DFT results

| crystal | space group | system | functional | remark | result |
|---|---|---|---|---|---|
| Mg6CuGa2 | P-62m, hexagonal | neutral Mg vacancy (12-fold site), pure-element reservoirs, 27-atom supercell | PET-MAD-S 1.6 (machine-learned potential) | - | ΔE_f 1.17 eV |
| PbN2S2 | P212121, orthorhombic | - | HSE | - | computed max. energy gap near E_F 1.764 eV; computed HOMO-LUMO gap 1.764 eV |
| Pt2Si | P31m | Zn substituting for Pt (11-fold site), 1 in 18 | rev-vdW-DF2 | - | density of electronic states g(E) within roughly 0.4 eV on either side of the Fermi level 0.145 states/eV per atom |
| RuPS | P21/c, monoclinic | (001) surface, film 8.1 angstroms in thickness | GGA-PBEsol | - | work function φ 4.98 eV |
| Sr2In2Al | C2/m, monoclinic | - | r²SCAN | - | average volume per atom 30.9 Å^3/atom |
| Ca2CrNbO6 | P21/c, monoclinic | - | PBEsol+DMFT | not the ground state | largest local d moment surviving at long times in the paramagnet 2.896 μB; maximum equal-time d-shell moment 3.045 μB |
| SrPd5Bi2 | Immm | (001) surface, 17.2 Å film | optB86b-vdW | - | work function φ 4.37 eV |
| Nb3Pd2 | I4/mmm, tetragonal | neutral Pd vacancy, Pd-rich environment, 25 atoms per supercell | SevenNet-l3i5 (machine-learned potential) | - | ΔE_f 2.46 eV |
| La3IrIn3Sn2 | P-62m, hexagonal | Y replacing La, 11.1% Y doping | HSE | - | density of electronic states g(E) within roughly 0.4 eV on either side of the Fermi level 0.257 states/eV per atom |
| HfWN2 | P-6, hexagonal | - | HSE | - | density of electronic states g(E) within roughly 0.4 eV on either side of the Fermi level 0.108 states/eV per atom |
| ordered W0.25Mo0.75 | P2/m, monoclinic | neutral N interstitial, supercell size: 32 atoms | GGA-PBEsol | - | density of electronic states g(E) within roughly 0.4 eV on either side of the Fermi level 0.646 states/eV per atom |
| ordered In0.2Ga0.8P | R3m, rhombohedral | - | r²SCAN | - | computed max. energy gap near E_F 1.523 eV; computed HOMO-LUMO gap 1.523 eV |
| Ti2WNb2C5 | R3m, rhombohedral | Hf replacing Nb (site 2 of 2), 1 in every 8 substituted | GGA-PBEsol | - | substitution energy -0.61 eV |
| Zn3SeTe2 | Cc, monoclinic | (010) surface, film 12.6 angstroms in thickness | Stillinger-Weber (force field) | - | surface energy per unit area 0.80 J m⁻² |
| HfAuIn | Cmcm | (001) surface, 8.4 Å film | r²SCAN | - | surface energy per unit area 1.35 J m⁻² |
| Hf6InPb | P-6m2, hexagonal | - | SCAN | - | average volume per atom 21.3 Å^3/atom |